DFT results

r2SCAN gives Y2Pd4Pt2B (I4/mmm) an unscreened Drude ħω_p of 3.21 eV, a lowest principal unscreened plasma frequency of 2.74 eV, a lowest-energy plasmon of 12.00 eV, a solar absorptance α_s (opaque) of 45 %, a daylight transmittance of a 10 nm film of 20 % and a hyperbolic window width of 0.00 eV.

r2SCAN gives HgCdO2 (C2/m) an average electron effective mass of 0.37 m₀.

r2SCAN+rVV10 gives CsRbSiTe2Se (C2/m) a computed direct band gap with SOC of 1.78 eV.

r2SCAN gives Li2Ba2UO6 (R-3m) a mean net atomic charge of Li from Bader analysis of 0.88 e, a mean net atomic charge of Ba from Bader analysis of 1.60 e, a mean net atomic charge of U from Bader analysis of 2.92 e and a mean net atomic charge of O from Bader analysis of -1.31 e.

r2SCAN predicts that Hf3Zn2Al4 (C2/m) has a Hf 5d contribution to N(E_F) in states per eV per Hf atom of 0.55, a Zn 3d contribution to N(E_F) in states per eV per Zn atom of 0.013 and an Al 3p contribution to N(E_F) in states per eV per Al atom of 0.099.

r2SCAN+rVV10 gives Y2MgSe4 spinel an elastic constant C11 of 76.7 GPa, an elastic constant C12 of 48.7 GPa and an elastic constant C44 of 27.0 GPa.

r2SCAN predicts that Pd2Ag3Au4 (C2/m) has a Pd 4d contribution to N(E_F) in states per eV per Pd atom of 0.29, an Ag 4d contribution to N(E_F) in states per eV per Ag atom of 0.052 and an Au 5d contribution to N(E_F) in states per eV per Au atom of 0.074.

r2SCAN predicts that Zr3RhIr2Zn3 (P-62m) has a DOS(E_F) (with SOC) of 0.80 per eV per atom and an E_coh (SOC) of 5.08 eV/atom.

r2SCAN gives Sc3AuAl3Si2 (P-62m) an average Bader volume per Sc atom of 11.6 Å^3, an average Bader volume per Au atom of 33.9 Å^3, an average Bader volume per Al atom of 9.5 Å^3 and an average Bader volume per Si atom of 29.7 Å^3.

r2SCAN+rVV10 predicts that elpasolite Cs2NaHoCl6 has a 5p orbital population per Cs atom (occupied states) of 6.0, a Cs 5p-band center vs. VBM (occupied states) of -5.80 eV, a 5d orbital population per Ho atom (occupied states) of 1.7, a 3p orbital population per Cl atom (occupied states) of 5.6 and a Cl 3p-band center vs. VBM (occupied states) of -1.00 eV.

r2SCAN+rVV10 gives KAgTeBr6 (P312) a volume per atom of 34.2 Å³ per atom.

r2SCAN predicts that CaGaSi (P63/mmc) has a bulk resistivity times mean free path along the axis where the product is largest of 23.3 ×10⁻¹⁶ Ω m².

r2SCAN+rVV10 shifted to the HSE06 gap gives C18H18ClNO (P-1) a n (λ = 589 nm, E at 16° to b) of 1.69, a n(589 nm) at 46° from the a axis of 1.83 and a principal refractive index at 589 nm (axis inclined 37° to c) of 2.01.

r2SCAN+rVV10 predicts that C16H20Mo6N6O22Zn (P-1) has a bulk modulus of 34 GPa.

r2SCAN predicts that BaMg2S3 (Immm) has an electron effective mass along [100] of 0.35 m₀, an effective mass of electrons along the crystallographic c axis of 0.51 m₀ and an electron mass parallel to the b-axis of 0.63 m₀.

r2SCAN+U gives Ca5MnO6 (C2/m) an average electron effective mass of 0.75 m₀.

r2SCAN gives BaAuZn2 (R3m) an imaginary dielectric function ε_2 (interband only) at 0.5 eV of 54, an imaginary dielectric function ε_2 (interband only) at 0.75 eV of 42, an imaginary dielectric function ε_2 (interband only) at 1 eV of 24, an imaginary dielectric function ε_2 (interband only) at 1.25 eV of 15, an imaginary dielectric function ε_2 (interband only) at 1.5 eV of 11 and an imaginary dielectric function ε_2 (interband only) at 2 eV of 9.0.

r2SCAN+rVV10 gives SnGe2Te3 (Immm) a reflectance dip wavelength of 570 nm and a R_min at the reflectivity dip of 75 %.

r2SCAN predicts that Sc4PdC2 (Cmcm) has a formation energy of -0.63 eV/atom.

r2SCAN predicts that La2Zr2O5S2 (I4/mmm) has a 5d orbital population per La atom (occupied states) of 1.5, a La 5d-band center vs. VBM (occupied states) of -2.97 eV, a 4f orbital population per La atom (occupied states) of 0.2, a La 4f-band center vs. VBM (occupied states) of -1.74 eV, a 4d orbital population per Zr atom (occupied states) of 1.8 and a Zr 4d-band center vs. VBM (occupied states) of -4.07 eV.

HSE06 gives C7H14INaO6 (C2221) a computed band gap E_g of 6.23 eV.

r2SCAN+U+rVV10 shifted to the HSE06 gap predicts that KNpVCl6 (P-31c) has an ordinary-ray index of refraction at a wavelength of 589 nm of 1.73 and a c-axis refractive index at 589 nm of 1.68.

r2SCAN+rVV10 predicts that Nb2SiTe4 (P2/m) has an elastic constant C44 of 5.2 GPa, an elastic constant C55 of 12.7 GPa, an elastic constant C66 of 65.3 GPa, an elastic constant C15 of -2.4 GPa, an elastic constant C25 of 1.9 GPa and an elastic constant C35 of -0.4 GPa.

r2SCAN+U+rVV10 predicts that FePa6Cl15 (I4/mmm) has a volume per atom of 29.5 Å³ per atom.